a BaGa$_{2}$Ge$_{2}$(10$\bar{1}$1) slab [P$\bar{3}$m1] (slab thickness = 13.4 Å) was studied in DFT (LDA) (remark: doubtful: it includes the strain energy of another functional's geometry), where its E$_{surf}$ equals 0.5 J m⁻².
The (100) surface of La2Ag2O5 [C2/m] (6.1 Å film) was studied in DFT-PBEsol, where its E$_{surf}$ equals 0.6 J m⁻².
The (010) surface of In3AlN2As2 [Cm] (7.3 Å film) was studied in PET-MAD-S 1.6 (machine-learned potential), where its E$_{surf}$ equals 0.4 J m⁻².
a Ta$_{2}$AuAl(100) slab [I4/mmm] (slab thickness = 5.8 Å) was studied in DFT-PBEsol, where its E$_{surf}$ equals 2.5 J m⁻².
Within SevenNet-0 (machine-learned potential), a TiTaNbIr(110) slab [F$\bar{4}$3m] (slab thickness = 11.2 Å) is found to have an E$_{surf}$ of 2.0 J m⁻².
a ZrRhZnIn(110) slab [F$\bar{4}$3m] (slab thickness = 9.1 Å) was studied in DFT-PBEsol, where its E$_{surf}$ equals 1.6 J m⁻².
Within DFT (LDA), a Ru$_{2}$Co$_{3}$(110) slab [Immm] (slab thickness = 8.4 Å) (remark: doubtful: it includes the strain energy of another functional's geometry) is found to have an E$_{surf}$ of 2.6 J m⁻².
The (11-20) surface of Ca2TeCl2 [P-3m1] (9.0 Å film) was studied in vdW-DF3-opt2, where its E$_{surf}$ equals 0.6 J m⁻².
a HfPd$_{4}$Al$_{3}$(11$\bar{2}$0) slab [R$\bar{3}$m] (slab thickness = 8.8 Å) was studied in DFT-r2SCAN, where its E$_{surf}$ equals 1.4 J m⁻².
a Sc$_{4}$CNO$_{2}$(100) slab [I4/mmm] (slab thickness = 4.5 Å) was studied in SevenNet-0 (machine-learned potential), where its E$_{surf}$ equals 0.9 J m⁻².
a Sc$_{8}$C$_{2}$O(110) slab [C2/m] (slab thickness = 5.6 Å) was studied in DFT-r2SCAN, where its E$_{surf}$ equals 1.4 J m⁻².
The (110) surface of TaIrGe [F-43m] (12.6 Å film) was studied in PET-MAD-S 1.6 (machine-learned potential), where its E$_{surf}$ equals 2.4 J m⁻².
Within DFT-PBEsol, a NaAgC$_{2}$(110) slab [P4/mmm] (slab thickness = 10.5 Å) is found to have an E$_{surf}$ of 0.2 J m⁻².
Within DFT-r2SCAN, a Mo$_{4}$InGeC$_{2}$(11$\bar{2}$0) slab [P$\bar{6}$m2] (slab thickness = 6.2 Å) is found to have an E$_{surf}$ of 2.2 J m⁻².
a K$_{4}$ThO$_{4}$(010) slab [C2/m] (slab thickness = 7.5 Å) was studied in DFT-PBEsol, where its E$_{surf}$ equals 0.6 J m⁻².
The (11-20) surface of RbTlZn2Sb2 [P-3m1] (4.5 Å film) was studied in DFT (LDA) (remark: doubtful: it includes the strain energy of another functional's geometry), where its E$_{surf}$ equals 0.5 J m⁻².